{"compound": "MgTi2O4", "space_group": "Fd-3m", "system": "-3.6% biaxial strain in the (111) plane", "method": "SOGGA", "density of states N(E) averaged over approximately EF ± 0.4 eV [states/eV per atom]": 0.563, "strain energy per atom [meV atom⁻¹]": 24.02, "avg. in-plane stress (+ = tension) [GPa]": -9.768}
{"compound": "Ta6Al7", "space_group": "R-3m, No. 166", "system": "[11-20] axis strained uniaxially by -3%", "method": "optPBE-vdW", "density of states N(E) averaged over approximately EF ± 0.4 eV [states/eV per atom]": 0.599, "strain energy per atom [meV atom⁻¹]": 11.99, "uniaxial tensile stress (negative in compression) [GPa]": -8.083}
{"compound": "Ga3B5N6Sb2", "space_group": "Pm, No. 6", "system": "constrained to the Al3B5N6Sb2 lattice", "method": "DFT-HSE06", "remark": "doubtful: a control may not isolate what it is meant to, or may not be quite as described", "density of states N(E) averaged over approximately EF ± 0.4 eV [states/eV per atom]": 0.076}
{"compound": "Cu3AsS3Se", "space_group": "Amm2", "method": "r2SCAN-L", "density of states N(E) averaged over approximately EF ± 0.4 eV [states/eV per atom]": 0.277}
{"compound": "Ga7N3As4", "space_group": "R3m", "method": "DFT-PBEsol", "density of states N(E) averaged over approximately EF ± 0.4 eV [states/eV per atom]": 0.081}
{"compound": "HfTi2Zn2Al2", "space_group": "C2/m, No. 12", "system": "biaxially strained by +1.5% in the (001) plane", "method": "DFT-PBEsol", "density of states N(E) averaged over approximately EF ± 0.4 eV [states/eV per atom]": 0.760, "strain energy per atom [meV atom⁻¹]": 4.786, "avg. in-plane stress (+ = tension) [GPa]": 3.139}
{"compound": "Ti3Nb4N7", "space_group": "R-3m, No. 166", "system": "at 6 gigapascals", "method": "GAM", "density of states N(E) averaged over approximately EF ± 0.4 eV [states/eV per atom]": 0.460}
{"compound": "Hf2Fe2Ir2InGa", "space_group": "P-4m2, No. 115", "system": "constrained to the Hf2Fe2Ir2AlGa lattice", "method": "DFT (LDA)", "density of states N(E) averaged over approximately EF ± 0.4 eV [states/eV per atom]": 0.367}
{"compound": "Ta5Nb3N8", "space_group": "Amm2", "method": "rVV10", "density of states N(E) averaged over approximately EF ± 0.4 eV [states/eV per atom]": 0.182}
{"compound": "WPO4F", "space_group": "C2/c, No. 15", "method": "r2SCAN-L", "density of states N(E) averaged over approximately EF ± 0.4 eV [states/eV per atom]": 0.703}
{"compound": "TiCo6Al6", "space_group": "Immm, No. 71", "system": "biaxially strained by +2% in the (001) plane", "method": "BEEF-vdW", "density of states N(E) averaged over approximately EF ± 0.4 eV [states/eV per atom]": 1.013, "spin polarization P close to the Fermi level [%]": -39.67, "maximum local spin moment [μB]": 0.911}
{"compound": "TaTe2", "space_group": "P63/mmc", "method": "LDA (VWN)", "density of states N(E) averaged over approximately EF ± 0.4 eV [states/eV per atom]": 0.633}
{"compound": "Sn6Ge5Si", "space_group": "P3m1, No. 156", "method": "DFT-r2SCAN", "density of states N(E) averaged over approximately EF ± 0.4 eV [states/eV per atom]": 0.152}
{"compound": "Au6Sn2Bi3Sb", "space_group": "Amm2", "method": "DFT-HSE06", "density of states N(E) averaged over approximately EF ± 0.4 eV [states/eV per atom]": 0.355}
{"compound": "Y5Pb2O12", "space_group": "C2/m, No. 12", "method": "AM05", "density of states N(E) averaged over approximately EF ± 0.4 eV [states/eV per atom]": 0.801}
{"compound": "ScNbRu", "space_group": "Pmmm, No. 47", "method": "DFT-r2SCAN", "density of states N(E) averaged over approximately EF ± 0.4 eV [states/eV per atom]": 0.761}
{"compound": "Co5GaC2", "space_group": "Immm, No. 71", "system": "biaxially strained by +0.5% in the (001) plane", "method": "DFT-PBEsol", "density of states N(E) averaged over approximately EF ± 0.4 eV [states/eV per atom]": 0.860, "maximum local spin moment [μB]": 0.890, "strain energy per atom [meV atom⁻¹]": 0.528, "avg. in-plane stress (+ = tension) [GPa]": 1.667}
{"compound": "SnWS4", "space_group": "P-4m2, No. 115", "method": "TPSS", "density of states N(E) averaged over approximately EF ± 0.4 eV [states/eV per atom]": 0.347}
{"compound": "Y5ScIr3Pd3", "space_group": "Imm2", "method": "DFT (LDA)", "density of states N(E) averaged over approximately EF ± 0.4 eV [states/eV per atom]": 0.515}
{"compound": "Y4Ir7Pb6", "space_group": "Im-3m, No. 229", "system": "uniaxial ε_[001] = +1%, ε⊥ = 0", "method": "r2SCAN+SOC", "density of states N(E) averaged over approximately EF ± 0.4 eV [states/eV per atom]": 0.404}
{"compound": "VW3S4Te4", "space_group": "P3m1, No. 156", "method": "DFT-HSE06", "density of states N(E) averaged over approximately EF ± 0.4 eV [states/eV per atom]": 0.238, "spin polarization P close to the Fermi level [%]": 10.93}
{"compound": "LaOsAl4", "space_group": "Pmma, No. 51", "system": "biaxially strained by +2.4% in the (010) plane", "method": "DFT-HSE06", "density of states N(E) averaged over approximately EF ± 0.4 eV [states/eV per atom]": 0.306}
{"compound": "TaCoSi", "space_group": "P4_2/mmc, No. 131", "method": "DFT-PBEsol", "density of states N(E) averaged over approximately EF ± 0.4 eV [states/eV per atom]": 0.679, "energy relative to the ordered F-43m structure [meV atom⁻¹]": 398.0}
{"compound": "TiNb3S8", "space_group": "P-3m1, No. 164", "method": "r2SCAN+D3(BJ)", "density of states N(E) averaged over approximately EF ± 0.4 eV [states/eV per atom]": 0.494}
{"compound": "Ta2Sn3S10", "space_group": "P-3m1, No. 164", "system": "constrained to the Ta2Sn3Se10 lattice", "method": "rev-vdW-DF2", "density of states N(E) averaged over approximately EF ± 0.4 eV [states/eV per atom]": 0.343}
{"compound": "C4N5Se3", "space_group": "P-1", "system": "+2% biaxial strain in the (001) plane", "method": "rVV10", "remark": "doubtful: the average over energy may be far from the value at the Fermi level itself, and can even change the other way", "density of states N(E) averaged over approximately EF ± 0.4 eV [states/eV per atom]": 0.197}
{"compound": "CaCo3CuB", "space_group": "P6/mmm", "system": "+1.5% biaxial strain in the (0001) plane, other dimensions held", "method": "DFT-PBEsol", "density of states N(E) averaged over approximately EF ± 0.4 eV [states/eV per atom]": 1.129, "spin polarization P close to the Fermi level [%]": -62.60, "maximum local spin moment [μB]": 0.898, "strain energy per atom [meV atom⁻¹]": 4.827, "avg. in-plane stress (+ = tension) [GPa]": 4.070}
{"compound": "La5Nb2O12", "space_group": "C2/m", "system": "+2.25% uniaxial strain along [100], other dimensions held", "method": "vdW-DF-cx", "density of states N(E) averaged over approximately EF ± 0.4 eV [states/eV per atom]": 0.114}
{"compound": "WNi2Si3", "space_group": "Pmc2_1, No. 26", "system": "(100)-plane biaxial strain: +1.5%, cell clamped out of plane", "method": "DFT-PBEsol", "density of states N(E) averaged over approximately EF ± 0.4 eV [states/eV per atom]": 0.266, "strain energy per atom [meV atom⁻¹]": 7.146, "avg. in-plane stress (+ = tension) [GPa]": 5.898}
{"compound": "Ag5Te2Se", "space_group": "C2/c, No. 15", "system": "biaxially strained by +2.4% in the (001) plane", "method": "DFT-r2SCAN", "remark": "doubtful: the average over energy may be far from the value at the Fermi level itself, and can even change the other way", "density of states N(E) averaged over approximately EF ± 0.4 eV [states/eV per atom]": 0.409}
{"compound": "Y3IrCuNiAl3", "space_group": "P-62m, No. 189", "method": "DFT-r2SCAN", "density of states N(E) averaged over approximately EF ± 0.4 eV [states/eV per atom]": 0.740}
{"compound": "Co3GeSi", "space_group": "Cmcm, No. 63", "system": "↑↓↑↓ spin stacking of (100) planes", "method": "DFT (LDA)", "density of states N(E) averaged over approximately EF ± 0.4 eV [states/eV per atom]": 0.938, "maximum local spin moment [μB]": 0.002}